Simulation summary

r²SCAN+rVV10 shifted to the HSE06 gap gives Pb6WO6(BO3)2 [Cmcm] a refractive index at 589 nm (along a) of 2.24, a refractive index at 589 nm (along b) of 2.22 and a refractive index at 589 nm (along c) of 2.23. r²SCAN shifted to the HSE06 gap predicts that beta-silver metavanadate [C2/m, No. 12] has a refractive index at 589 nm (along b) of 2.35, a refractive index at 589 nm (at 18° from c) of 2.37 and a refractive index at 589 nm (at 14° from a) of 2.56. r²SCAN+U shifted to the HSE06 gap gives Na2Fe(HPO3)2 [Pnma] a refractive index at 589 nm (along a) of 1.63, a refractive index at 589 nm (along b) of 1.64 and a refractive index at 589 nm (along c) of 1.63. r²SCAN shifted to the HSE06 gap + SOC predicts that Li2PbSnSeS3 [Cm, No. 8] has a refractive index at 589 nm (at 28° from a) of 2.90, a refractive index at 589 nm (along b) of 3.08 and a refractive index at 589 nm (at 12° from c) of 3.14. r²SCAN+rVV10 shifted to the HSE06 gap predicts that K2HgAuCl6 (potassium mercury gold chloride) [C2/m, No. 12] has a refractive index at 589 nm (along b) of 1.23, a refractive index at 589 nm (at 58° from a) of 1.85 and a refractive index at 589 nm (at 32° from c) of 1.99. r²SCAN+rVV10 shifted to the HSE06 gap gives KAgS (potassium silver sulfide) [Pnma, No. 62] a refractive index at 589 nm (along a) of 1.95, a refractive index at 589 nm (along b) of 2.27 and a refractive index at 589 nm (along c) of 2.06. r²SCAN+rVV10 shifted to the HSE06 gap gives ordered Ba0.5Sr0.5AgSb [P-3m1, No. 164] a refractive index at 589 nm (across c) of 4.83 and a refractive index at 589 nm (along c) of 4.17. r²SCAN shifted to the HSE06 gap gives RbGd2CuSeS3 [Cmcm, No. 63] a refractive index at 589 nm (along a) of 2.62, a refractive index at 589 nm (along b) of 2.52 and a refractive index at 589 nm (along c) of 2.77. r²SCAN shifted to the HSE06 gap gives CsTlTiF6 [P312] a refractive index at 589 nm (across c) of 1.59 and a refractive index at 589 nm (along c) of 1.55. r²SCAN+rVV10 shifted to the HSE06 gap gives potassium hydrogen oxalate (KHC2O4) [P2_1/c, No. 14] a refractive index at 589 nm (at 36° from c) of 1.43, a refractive index at 589 nm (at 45° from a) of 1.59 and a refractive index at 589 nm (along b) of 1.72. r²SCAN+U shifted to the HSE06 gap gives ferric oxide (Fe2O3) [Pna2_1, No. 33] a refractive index at 589 nm (along a) of 2.42, a refractive index at 589 nm (along b) of 2.39 and a refractive index at 589 nm (along c) of 2.38. Experiment gives Fe2O3 (hematite, R-3c) a refractive index of 2.9 (at 759 nm, in the basal plane) and a refractive index of 2.94 (single crystal, at 589 nm, along c, relative to air). r²SCAN+rVV10 shifted to the HSE06 gap gives Na2PdBr6 (sodium palladium bromide) [P2_1/c, No. 14] a refractive index at 589 nm (at 47° from a) of 3.97, a refractive index at 589 nm (along b) of 4.08 and a refractive index at 589 nm (at 13° from c) of 4.24. r²SCAN+rVV10 shifted to the HSE06 gap gives CsPdHBr6 [P-1] a refractive index at 589 nm (at 37° from c) of 2.59, a refractive index at 589 nm (at 53° from c) of 2.73 and a refractive index at 589 nm (at 23° from a) of 3.62. r²SCAN shifted to the HSE06 gap gives Ra3Gd2MoO9 (radium gadolinium molybdenum oxide) [P-3m1, No. 164] a refractive index at 589 nm (across c) of 2.19 and a refractive index at 589 nm (along c) of 2.20. r²SCAN shifted to the HSE06 gap gives beta-lithium gallate a refractive index at 589 nm (along a) of 1.75, a refractive index at 589 nm (along b) of 1.73 and a refractive index at 589 nm (along c) of 1.75. Experiment gives LiGaO2 (Pna21) a refractive index of 1.7768 (single crystal, at 500 nm, middle principal value) and a refractive index of 1.7617 (single crystal, at 620 nm, greatest principal value). r²SCAN+U shifted to the HSE06 gap predicts that CrWO3 (chromium tungsten oxide) [P2_1/c, No. 14] has a refractive index at 589 nm (along c) of 2.70, a refractive index at 589 nm (along b) of 2.94 and a refractive index at 589 nm (perpendicular to the bc plane) of 2.95. r²SCAN+rVV10 shifted to the HSE06 gap gives Fr2KI3 (francium potassium iodide) [P-3m1, No. 164] a refractive index at 589 nm (across c) of 1.76 and a refractive index at 589 nm (along c) of 1.78. r²SCAN shifted to the HSE06 gap predicts that Rb2LaHgF8 [P-1] has a refractive index at 589 nm (at 43° from b) of 1.50, a refractive index at 589 nm (at 38° from c) of 1.75 and a refractive index at 589 nm (at 48° from b) of 1.78. r²SCAN+rVV10 shifted to the HSE06 gap predicts that Na6AuBr8 (sodium gold bromide) [I4/mmm, No. 139] has a refractive index at 589 nm (across c) of 1.90 and a refractive index at 589 nm (along c) of 1.55. r²SCAN shifted to the HSE06 gap gives TlCa2TaO6 [R3] a refractive index at 589 nm (across c) of 2.16 and a refractive index at 589 nm (along c) of 2.09. r²SCAN+rVV10 shifted to the HSE06 gap predicts that I-copper(I) tetrathiomolybdate [I-42m, No. 121] has a refractive index at 589 nm (across c) of 3.42 and a refractive index at 589 nm (along c) of 2.96. r²SCAN+rVV10 shifted to the HSE06 gap predicts that ScPuCl5 (scandium plutonium chloride) [C2/c, No. 15] has a refractive index at 589 nm (at 55° from a) of 1.43, a refractive index at 589 nm (along b) of 1.58 and a refractive index at 589 nm (at 33° from c) of 1.83. r²SCAN+U+rVV10 shifted to the HSE06 gap gives Ba2CrCl6 [P21/c] a refractive index at 589 nm (at 11° from a) of 1.75, a refractive index at 589 nm (along b) of 1.76 and a refractive index at 589 nm (at 44° from c) of 1.78. r²SCAN shifted to the HSE06 gap + SOC gives KPb2InBr6 (potassium lead indium bromide) [R3, No. 146] a refractive index at 589 nm (across c) of 2.39 and a refractive index at 589 nm (along c) of 2.31.